Simulation summary

Ge3Si3N8 (P-6), S substituting for N (next to 3 Si), 1 in 16 / SevenNet-l3i5 (machine-learned potential) / energy of substitution 2.76 eV
Zn6S2Se3Te (P3m1), P substituting for Se (site 1 of 3), 1 in 9 / MACE-MPA-0+D3(BJ) (machine-learned potential) / energy of substitution 1.24 eV
RhCuAl4 (I422), Li substituting for Cu, 1 in 4 / PBEsol / energy of substitution 0.60 eV
HfTi3N4 (Cmmm), Zr substituting for Ti (site 1 of 2), 1 in 12 / r2SCAN / energy of substitution 0.20 eV